Q: What does r2SCAN meta-GGA give for ordered In₀.₂₅Al₀.₇₅As₀.₂₅Sb₀.₇₅ (space group Cm) ((001) in-plane biaxial strain of +3%)?
A: The calculated smallest direct gap is 0.513 eV.

Q: What does optB88-vdW+U give for CdCu₂SSe₃Si (space group Cm) (+1.6% uniaxial strain parallel to [100])?
A: The calculated smallest direct gap is 0.754 eV.

Task: estimate the vdW-DF3-opt2 result for CClO₂Pb (space group C2/m).
Answer: calculated smallest direct gap 3.074 eV

Q: What does TASK give for CdSc2O4 (space group P-42m)?
A: The calculated smallest direct gap is 4.730 eV.